DFT results

[r2SCAN+rVV10] CH4 adsorption on fluorinated bixbyite In2O3(111), F coverage 10.1 nm⁻², molecular adsorbate, areal density 0.56 nm⁻² (remark: one of several forms of this termination): net atoms-in-molecules (Bader) charge on the adsorbate = 0.04 e, change in vacuum level on adsorption = -0.13 eV
[r2SCAN ΔSCF on r2SCAN+rVV10 geometries] Al2O3 (amorphous, bare surface), surface Al atom (bonded to 3 O, and to O of the adsorbate; 0.1 Å below the adsorbate-free surface's top heavy atom) beside intact adsorbed acetylacetone (enol), areal coverage of 0.90 per square nanometer (remark: one small patch, and a learned potential made the glass; at best metastable, as a reacted form is lower): ΔEB(Al 2p3/2) relative to the substrate line = -0.44 eV, Al 2p3/2 initial-state shift vs. the substrate line = -0.72 eV, Al 2p3/2 XPS shift due to final-state effects, measured from the substrate's own peak = 0.28 eV
[PBEsol (partly with r2SCAN force constants) + T-matrix and Boltzmann transport] β-Si3N4 [P63/m], interstitial C, charge -2, no free-carrier scattering, 1e20 defects/cm³, averaged over directions (remark: the same calculation in r2SCAN missed its lab check on dopants that give free carriers; the defect's scattering is probably a little low; this method makes the pure crystal's conductivity far too high): lattice contribution to thermal conductivity at 300 K including boundary scattering with Lb = 20 nm = 16.3 W/m·K, lattice contribution to thermal conductivity at 300 K including boundary scattering with Lb = 100 nm = 30.3 W/m·K, lattice contribution to thermal conductivity at 300 K including boundary scattering with Lb = 1000 nm = 50.3 W/m·K
[r2SCAN on HSE06 geometries] rutile (titanium dioxide), vacancy–magnesium complex (V_O–Mg_Ti), charge +1, spin 1/2, about C1 symmetry, nucleus: Mg with 5 O at 1.95 to 2.02 Å, part of the defect, 2.0 Å from the atom with the most spin (remark: this charge is never the stable one): ²⁵Mg quadrupolar coupling constant CQ = 11.1 MHz, atomic spin population (Voronoi partitioning) = -0.005 electrons
[PBEsol] hydroxylated (0001) face of La2O3 in the hexagonal phase with an areal density of 10.0 OH per nm², band of the O-H stretch of OH bonded to three La (one mode per cell) at the reacting site after the step O-H* + HfCl4 → O-HfCl3* + HCl, cell area 1.2 nm² (remark: not checked against measurements; one of several forms of this termination; the product may have lower forms; rough, from few k-points): IIR per cell (in-plane, x + y) = 42 km/mol
[r2SCAN on HSE06 geometries] wurtzite gallium nitride, hydrogen–arsenic complex (H_i–As_N), charge 0, spin 1/2, about Cs symmetry, nucleus: Ga with 1 H at 1.82 Å and 3 N at 1.96 to 1.97 Å, with the most spin (remark: this charge is never the stable one): ⁶⁹Ga quadrupole coupling constant = 16.3 MHz, atomic spin population (Voronoi partitioning) = 0.232 electrons
[r2SCAN+rVV10] θ-TaN(0001), with a full layer of NH in the places of the next N, band of the antisymmetric Ta-N stretch of NH bonded to three Ta (the lower in wavenumber of 2 such; 17 modes per cell), cell area 0.9 nm² (remark: an idealized termination): ⟨d⟩ of the stretching bonds = 2.094 Å, bond-parallel Cartesian force constant k∥ between the two bonded atoms = 8.3 eV/Å²
[r2SCAN] cubic rhodium [Fm-3m], cleavage fracture on a (111) plane decorated with Y_Rh substitutional defects, 4.0 Y atoms/nm² (1 per 4 primitive in-plane cells), charge-neutral supercell, cleavage plane between atomic layers 2.19 Å apart, Y in the crystal prior to cleavage (remark: r2SCAN probably overstates the clean faces' magnetism): QTAIM atomic charge q(Y) = 1.58 e, shortest yttrium-rhodium distance = 2.687 Å, out-of-plane expansion at the sheet = 0.23 Å
[B3LYP-D4/C-PCM] first transition state in the aqueous cleavage of the Si-O bond of Si(OH)F2-OSi(OH)3 (a cluster model of SiO2) by HF with HCl, 3 further explicit waters, etchant at 1 mol/L, its parts already together, associative path; at this point: Si-F forms: Si-O bond distance (bond to the leaving group) = 1.606 Å, imaginary frequency (absolute value) = 238 cm^-1, length of the forming Si–F bond = 2.273 Å, angle θ between the incipient bond and the bond to the leaving group (LG) = 83 deg
[r2SCAN on r2SCAN+rVV10 geometries] clean (111) surface of copper, Cl atom (bonded to 3 Cu of the surface) of the adsorbed product of the step TaCl5 → TaCl4* + Cl*, areal coverage of 1.14 per square nanometer (remark: the product may have lower forms): ground-state partial charge on Cl from Bader analysis = -0.53 e, Bader charge on Cl in the core-hole state, including the charge of the hole = -0.02 e, ΔN_Bader of the adsorbate (core-hole state minus ground state, overestimates charge transfer) = 0.61
[LDA] wurtzite ZnS with Mg on 16.7% of the cation sites, stress-free, one quasi-random Zn40Mg8S48 cell, uniform polarization reversal through the layered hexagonal structure (remark: not checked against measurements): switching barrier Eb = 303.0 meV per formula unit, energy difference between the reversed and initial states at fixed dopant positions = 0.1 meV per formula unit
[DD-PBE0 on HSE06 geometries] 3C-silicon carbide [F-43m], substitutional nickel impurity at the silicon site, 3C polytype, charge 0, spin 1, about Cs symmetry, nucleus: C with 4 Si at 1.88 to 1.89 Å, 4.76 Å from the atom with the most spin, mean of 2 alike: carbon-13 contact hyperfine coupling = 5.12 MHz, ¹³C anisotropic hyperfine parameter b (A∥ = a + 2b) = 1.11 MHz, atomic spin population (Voronoi partitioning) = 0.019 electrons
[harmonic transition-state theory on RPBE//rev-vdW-DF2] decomposition of SiH2Cl2* to SiHCl2* + H* over silicon-terminated tetragonal WSi2(112) with preadsorbed oxygen (14.5 atoms/nm²), surface cell area 1.24 nm² (remark: the surface itself rearranges; the layer rearranges into a higher form than its reference, and a lower one may exist; an adsorbed state may be short-lived; the layer rearranges into a lower form than its reference; the layer has a lower arrangement that the search missed; the barrier may be too high, as the path starts above the reactants' lowest state; may include a further rebuilding of the surface): log10 of the reverse rate constant in s⁻¹ at 300 °C, per site at unit coverages = -2.7
[r2SCAN] cubic cobalt aluminide [Pm-3m], strained along the (111) plane normal, no lateral cell relaxation: small-strain constrained modulus = 420 GPa
[harmonic transition-state theory on r2SCAN+rVV10//rev-vdW-DF2] surface reaction COH* → CO* + H* over θ-CuAl2(101) (Al/Cu termination) (remark: the same calculation in rev-vdW-DF2 missed its lab check on barriers): 200 °C forward rate constant, log10(k/s⁻¹) = 8.0, 300 °C forward rate constant, log10(k/s⁻¹) = 8.9, 400 °C forward rate constant, log10(k/s⁻¹) = 9.5, log10 of the reverse rate constant in s⁻¹ at 300 °C, per site at unit coverages = 0.0
[r2SCAN+rVV10] O-covered Mo(110) (0.50 ML, threefold sites, 2×1), P atom (in C4H10O3P; bonded to 3 O and C) of reacted BuPO3H2 (split into C4H10O3P (on Mo) and H (on O)), areal coverage of 0.55 per square nanometer (remark: other products may be lower): shortest P–O bond = 1.53 Å, longest P–O bond = 1.57 Å, bond length d(P-C) = 1.77 Å, Δz above the uppermost heavy atom of the adsorbate-free surface = 1.7 Å
[PBEsol on rescaled r2SCAN geometries] single H atom inserted into amorphous W36Si14N50, in one cell, at the most stable site, with nearby atoms N 1.03, Si 2.23, W 2.63 Å away, without zero-point energy (remark: not checked against measurements; a learned potential made the glass): solution energy per atom at the energetically most favourable site, relative to H2(g) = -0.47 eV
[r2SCAN] amorphous InGaZnO4 with a low mass density of 5.53 g cm⁻³, O atom (bonded to 2 In and 1 Zn; 3.91 Å from the defect) at interstitial H (charge +1; as a hydroxyl; nearest metals In at 2.5 Å, In at 2.6 Å, Ga at 2.9 Å, In at 3.2 Å and In at 3.5 Å) (remark: such values missed their lab check; a learned potential made the glass; the sign means little, as η is near 1): ¹⁷O quadrupole coupling C_Q (eQV_zz/h) = 2.89 MHz, η (EFG) = 0.91
[r2SCAN with a full core hole] amorphous In-Ga-Zn-O (In:Ga:Zn = 2:3:1), O atom (neighbours Ga at 1.87 Å (which has 4 O), Ga at 1.94 Å (5 O), In at 2.29 Å (6 O)), quenched sample no. 5, free of defects, convolved with a 1 eV broadening function, energies calibrated on the observed peak of ZnO (remark: such values missed their lab check; a learned potential made the glass): O K-edge XANES onset energy at σ = 0.25 Mb = 531.98 eV, center of gravity of the O K-edge absorption from 528 to 548 eV = 538.38 eV, E_peak (O K-edge XAS, peak 1 of 4) = 533.8 eV, O K-edge NEXAFS peak energy (2nd peak out of 4) = 536.9 eV, O K-edge XANES peak position (peak 3 of 4) = 539.3 eV, O K-edge NEXAFS peak position (4th of 4) = 544.3 eV
[HSE06] HZO [Pc], nitrogen–fluorine complex (N_O–F_O), polar orthorhombic phase, Hf and Zr in alternate (001) planes, charge +1, spin 1/2, on the O site with 1 Hf and 2 Zr at a mean 2.11 Å and the O site with 2 Hf and 1 Zr at a mean 2.11 Å, about C1 symmetry, nucleus: O with 2 Hf at 2.14 to 2.23 Å and 2 Zr at 2.14 to 2.26 Å, 2.79 Å from the atom with the most spin (remark: this charge is never the stable one): ¹⁷O isotropic hyperfine coupling constant = -10.7 MHz, ¹⁷O anisotropic hfi parameter (A∥ − a)/2 = -4.18 MHz, ¹⁷O nuclear quadrupole coupling e²Qq/h = -1.56 MHz, quadrupole asymmetry parameter = 0.30, atomic spin population (Voronoi partitioning) = 0.025 electrons, s-projected spin magnetization within the atom's PAW sphere = 0.001 electrons
[rev-vdW-DF2//r2SCAN+rVV10] (2×1) Si(100) with Cl on every dimer atom, one each, etch step (*Si)SiCl3 + Br(g) → *Si• + SiBrCl3(g) (Br• breaking the last Si-Si back bond; once the site has reacted with 2 Cl2), 1.18 nm² surface cell (remark: not checked against measurements; includes the strain of a crowded layer; its electronic state is in doubt): desorption energy (E_des) of the gas-phase product = 0.31 eV
[PBE0-D3(BJ)/SMD//B3LYP-D4] aqueous cleavage of the Ge-O bond of Ge(GeH3)3-OH (a cluster model of germanium) by HF2⁻, 3 added explicit waters, c(etchant) = 1 mol/L, along the associative path (remark: this method missed its lab check): overall free-energy barrier ΔG‡ (25 °C, largest climb from the reactants or any earlier minimum) = 49.7 kJ/mol, log10(k_Eyring/s⁻¹) per bond at 25 °C with 1 mol/L etchant = 4.1
[r2SCAN] cubic gallium phosphide [F-43m], cleavage along the (111) plane, cleavage between adjacent Ga and P planes spaced 2.36 Å apart: number of broken bonds per unit area = 7.8 per nm², longitudinal elastic constant normal to the plane = 186 GPa
[r2SCAN] Ga-Zn-O in the amorphous phase (Ga:Zn at. ratio 1:2), Zn atom (bonded to 5 O; 3.54 Å from the defect) at an O vacancy holding one H (charge -1; as H on metal; the missing O was bonded to 1 Ga and 2 Zn; nearest metals Zn at 1.3 Å, Zn at 2.0 Å, Ga at 2.7 Å, Ga at 3.2 Å and Ga at 3.4 Å) (remark: such values missed their lab check; a learned potential made the glass; metals trap two of the electrons, and in HSE06 such forms are almost never as stable as charge +1): electric quadrupole interaction constant C_Q(⁶⁷Zn) = -20.2 MHz, η (EFG) = 0.43
[HSE06] alpha-quartz silica [P3221], magnesium–aluminum complex (Mg_Si–Al_Si), ground-state structure at each charge state q (remark: the pair may not be bound; its two charges lie on unlike sites or axes; not checked against measurements): (-1/-2) CTL above the VBM = 3.40 eV
[HSE06 ΔSCF on r2SCAN+rVV10 geometries] bare Cu2O(111) surface, N atom (bonded to O of the surface) of reacted NF3 (split into NO (with O from the slab, with no bond to the surface) and 3 × F (on Cu)), areal coverage of 0.81 per square nanometer (remark: its lab check passed, but had no case like this; another termination may be more stable; the surface is metastable, as it has a lower form; includes a rearrangement of the slab; other products may be lower; less sure, as electrons probably drifted into a level that the hole pulls down; functionals disagree widely): N 1s binding energy (referenced to the vacuum level of the adsorbate-free surface, calibrated to one measured line) = 408.35 eV
[RPBE//r2SCAN+rVV10] initially bare Ir(100), after adsorbing 3.4 F per nm², reaction 1/2 F2(g) → F(surface), 1.18 nm² cell (remark: r2SCAN+rVV10 missed its lab check): mean energy change of the reaction on going from zero to this coverage = -2.38 eV, mean energy of reaction for raising the coverage from 0.9 per nm² to this value = -2.39 eV
[r2SCAN] tetragonal (P42/nmc) HfO2 with Ba on 6.25% of the cation sites and Ta on 12.5% of the cation sites, stress-free, one quasi-random Hf26Ta4Ba2O64 cell (remark: not checked against measurements; the tetragonal cell is distorted, and is tetragonal only on average): minimum pseudocubic lattice parameter = 5.121 Å, intermediate pseudocubic lattice parameter = 5.154 Å, longest cell edge in the pseudocubic setting = 5.227 Å
[r2SCAN ΔSCF] In-Ga-O in the amorphous phase (In:Ga at. ratio 1:2), In atom (neighbours O at 2.01, 2.13, 2.14, 2.18 and 2.53 Å; nearest metal Ga at 3.06 Å; 3.88 Å from the defect) at an O vacancy (charge +2; the missing O was bonded to 2 In and 2 Ga; nearest metals In at 2.0 Å, Ga at 2.3 Å, Ga at 2.4 Å, In at 2.5 Å and In at 3.5 Å) (remark: not checked against measurements; a learned potential made the glass; without the cell's charged background, about 0.2 eV higher per unit of positive charge): In 3d chemical shift in binding energy, referenced to the average of all In sites in the defect-free film = 0.20 eV
[r2SCAN-D4/SMD//B3LYP-D4] the aqueous cleavage of the Si-C bond of Si(OH)3-CH3 (a cluster model of a low-k organosilicate) by acid hydrolysis with H3O⁺, 2 further explicit waters, etchant at 1 mol/L, dissociative path (remark: this method missed its lab check; in ωB97M-V/SMD it lies below a neighboring minimum, so is no barrier from that side; probably too high, as the hydronium must stay beside the bond): Gibbs free energy of the second transition state (H transfer) relative to the separated reactants at 25 °C = 120.6 kJ/mol
[rev-vdW-DF2] H adsorbed at the Ni termination of δ-Ni2Si(100) (b < a < c axis convention) in the presence of 19.1 pre-adsorbed Si per nm², surface cell area 1.05 nm² (remark: the surface itself rearranges; the layer rearranges into a lower form than its reference; an adsorbed state may be short-lived): shortest interfacial H–Si bond, adsorbate H to surface Si = 1.50 Å
[a collision-limit estimate on PBE0-D3(BJ)] gas-phase reaction VO(OiPr)3 → VO(OiPr)2 + OiPr (remark: not checked against measurements): upper bound on log10(k∞/s⁻¹) at 200 °C = -16.6, upper bound on log10(k∞/s⁻¹) at 300 °C = -9.9, upper bound on log10(k∞/s⁻¹) at 400 °C = -5.2